An ordered monolayer of the thiol C6HF5S (R-SH → RS* + ½ H2, R = pentafluorophenyl) on bare (110)-oriented molybdenum surface (2.86 molecules per square nanometre, with 1 in the computational cell) was studied in rev-vdW-DF2 (remark: not checked against measurements), where its bare-surface work function Φ_0 equals 4.87 eV. An ordered monolayer of the phosphonic acid C12H27O3P (R-PO(OH)2 → RPO3* + H2, R = dodecyl) on bare NiAl(110) (3.46 molecules per nm², 2 per cell) was studied in rev-vdW-DF2 (remark: not checked against measurements), where its bare-surface work function Φ_0 equals 4.92 eV. An ordered monolayer of the sulfonic acid C6H6O3S (R-SO3H → RSO3* + ½ H2, R = phenyl) on bare (110)-oriented tantalum surface (5.21 molecules per square nanometre, with 2 in the computational cell) was studied in optB88-vdW on rev-vdW-DF2 geometries (remark: not checked against measurements; noisy by about 0.05 eV), where its bare-surface work function Φ_0 equals 4.99 eV. Within BEEF-vdW on rev-vdW-DF2 geometries, an ordered monolayer of the thiol C6H6S (R-SH → RS* + ½ H2, R = phenyl) on bare RuAl(110) surface (3.19 molecules per square nanometre, with 2 in the computational cell) (remark: not checked against measurements; r2SCAN+rVV10's magnetism here may be an artefact) is found to have a bare-surface work function Φ_0 of 4.91 eV. An ordered monolayer of the phosphonic acid C4H11O3P (R-PO(OH)2 → RPO3H* + ½ H2, R = butyl) on bare (110)-oriented copper surface (3.72 molecules per square nanometre, with 1 in the computational cell) was studied in r2SCAN+rVV10 on rev-vdW-DF2 geometries (remark: not checked against measurements), where its bare-surface work function Φ_0 equals 4.55 eV. An ordered monolayer of the phosphonic acid C12H27O3P (R-PO(OH)2 → RPO3* + H2, R = dodecyl) on bare (111)-oriented iridium surface (3.93 molecules per square nanometre, with 1 in the computational cell) was studied in rev-vdW-DF2 (remark: not checked against measurements), where its bare-surface work function Φ_0 equals 5.78 eV. Within rev-vdW-DF2, an ordered monolayer of the amine C18H39N (R-NH2 → RNH2*, R = octadecyl) on bare CoSi2(111), ending in a Si-Co-Si trilayer (5.47 molecules per square nanometre, with 2 in the computational cell) (remark: not checked against measurements) is found to have a bare-surface work function Φ_0 of 5.30 eV. An ordered monolayer of the carboxylic acid C9H18O2 (R-COOH → RCOO* + ½ H2, R = octyl) on unpassivated (001) face of β-Mo₂N (3.69 molecules per square nanometre, with 2 in the computational cell) was studied in r2SCAN+rVV10 on rev-vdW-DF2 geometries (remark: not checked against measurements; r2SCAN+rVV10's magnetism here may be an artefact), where its bare-surface work function Φ_0 equals 3.80 eV. An ordered monolayer of the amine C4H11N (R-NH2 → RNH2*, R = butyl) on bare (111)-oriented silver surface (3.97 molecules per square nanometre, with 2 in the computational cell) was studied in optB88-vdW on rev-vdW-DF2 geometries (remark: not checked against measurements; noisy by about 0.05 eV), where its bare-surface work function Φ_0 equals 4.81 eV. An ordered monolayer of the alcohol C12H26O (R-OH → RO* + ½ H2, R = dodecyl) on bare TiN(100) surface (3.74 molecules per square nanometre, with 1 in the computational cell) was studied in optB88-vdW on rev-vdW-DF2 geometries (remark: not checked against measurements; noisy by about 0.05 eV), where its bare-surface work function Φ_0 equals 3.20 eV. An ordered monolayer of the carboxylic acid C9H18O2 (R-COOH → RCOO* + ½ H2, R = octyl) on bare (110)-oriented niobium surface (5.21 molecules per square nanometre, with 2 in the computational cell) was studied in rev-vdW-DF2 (remark: not checked against measurements), where its bare-surface work function Φ_0 equals 4.69 eV. Within BEEF-vdW on rev-vdW-DF2 geometries, an ordered monolayer of the phosphonic acid C18H39O3P (R-PO(OH)2 → RPO3H* + ½ H2, R = octadecyl) on bare (0001)-oriented titanium surface (3.85 molecules per square nanometre, with 2 in the computational cell) (remark: not checked against measurements; r2SCAN+rVV10's magnetism here may be an artefact) is found to have a bare-surface work function Φ_0 of 4.53 eV.